DFT results

Within PET-OMat-S (machine-learned potential), Nb2PdSi2 [Immm] ([100] axis strained by +1.5%, remaining dimensions unchanged) (remark: without LO-TO splitting) is found to have a highest optical phonon frequency at Γ of 454 cm-1.

Within DFT (r2SCAN), barium thiosilicate [Ama2] (with the lattice vectors of Sr2SiS4) is found to have a computed minimum direct band gap of 3.492 eV.

KHI2 [I4/mcm] was studied in PBEsol+D3(BJ), where its electron effective mass m* equals 0.77 m0.

ZnSiS3 [R-3] was studied in HSE06+D3 (remark: without LO-TO splitting), where its highest optical phonon frequency at Γ equals 499 cm-1.

Ba4O3 [P-43m] ((111) in-plane biaxial strain of +3.6%, no out-of-plane cell relaxation) was studied in hybrid DFT (HSE06), where its wavenumber of the lowest-lying optical phonon at the Brillouin zone centre (negative if imaginary) equals 80.08 cm-1.

Within DFT (PBEsol), Ga3BN2P2 [Pm] is found to have an atomic volume of 13.5 Å3/atom.

Within DFT (PBEsol), Si2SnGe [Cc] is found to have an atomic volume of 23.8 Å3/atom.

Within EAM (force field), Co2AuCu [P4/mmm] (remark: doubtful: it relaxed to a cell whose proportions differ from the given one's by over 8%) is found to have a Voigt–Reuss–Hill shear modulus of 46.22 GPa, a Young's modulus E in the Hill approximation of 125.8 GPa, an elastic stiffness coefficient c11 of 177.1 GPa, an elastic stiffness coefficient c12 of 132.2 GPa, an elastic stiffness coefficient c13 of 136.0 GPa and an elastic stiffness coefficient c33 of 192.1 GPa.

Within CHGNet 0.3.0 (machine-learned potential), CaAlGa3O7 [P1] (uniaxially strained by +2% along [010]) is found to have an elastic strain energy of 1.062 meV atom⁻¹ and a uniaxial stress (+ tensile, − compressive) of 1.266 GPa.

Within hybrid DFT (HSE06), Co4ZrTaSi4 [Cmmm] is found to have a ΔE_f of -0.51 eV per atom.

Si7C [Cm] was studied in DFT-LDA, where its ΔE_f equals 0.21 eV per atom.

ScTiP2 [P4/mmm] was studied in DFT (PBEsol), where its electronic DOS in a window of about ±0.2 eV centered on the Fermi energy equals 0.469 states/eV per atom, its average Fermi velocity equals 5.034 10⁵ m/s, its Voigt–Reuss–Hill shear modulus equals 76.33 GPa, its Young's modulus E in the Hill approximation equals 189.7 GPa, its elastic stiffness coefficient c11 equals 218.1 GPa and its elastic stiffness coefficient c12 equals 111.1 GPa.

Within DFT (PBEsol), vanadium disulfide [Pa-3] is found to have an electronic DOS in a window of about ±0.4 eV centered on the Fermi energy of 0.939 states/eV per atom, a DOS spin polarization near E_F of 53.60 % and a maximum local spin moment of 1.376 μ_B.

Within DFT (r2SCAN), PtRhCuAl [P42/mmc] is found to have an electrical resistivity at 300 K of 9.9 μΩ-cm.

Within hybrid DFT (HSE06), Sn3Si6C [Imm2] (+2% biaxial strain in the (001) plane) is found to have a computed energy gap of 0.00 eV.

Within SG4, CsRbNa2S2 [P4mm] is found to have an electron effective mass m* of 0.28 m0.

Within rSCAN, ScAlGe [Cmcm] is found to have a ΔE_f of -0.66 eV per atom.

ZrZn7 [Fm-3m] was studied in PET-MAD-S 1.6 (machine-learned potential), where its wavenumber of the lowest-lying optical phonon at the Brillouin zone centre (negative if imaginary) equals -75.36 cm-1.

Pd3In [Pm-3m] ([001] axis strained by +2%, remaining dimensions unchanged) was studied in DFT-LDA, where its electronic DOS in a window of about ±0.2 eV centered on the Fermi energy equals 0.822 states/eV per atom, its average Fermi velocity equals 3.536 10⁵ m/s, its elastic strain energy equals 4.071 meV atom⁻¹ and its uniaxial stress (+ tensile, − compressive) equals 4.202 GPa.

Within HISS, SrLaPt2Ge6 [Amm2] is found to have a computed energy gap of 0.00 eV.

Within hybrid DFT (HSE06), Ti6Cd2Cu [Fmmm] (+2.25% uniaxial strain along [010], other dimensions held) is found to have an electronic DOS in a window of about ±0.2 eV centered on the Fermi energy of 0.378 states/eV per atom.

Y5InN6 [P2/m] (+2.4% (010) biaxial strain) was studied in optB88-vdW, where its computed energy gap equals 0.61 eV.

IrAgCu2 [Pmm2] was studied in hybrid DFT (HSE06), where its ΔE_f equals 0.28 eV per atom.

TaMn4Ru [F-43m] (+1% (111) biaxial strain) was studied in HISS (remark: doubtful: the cell isn't fully relaxed), where its computed energy gap equals 0.00 eV.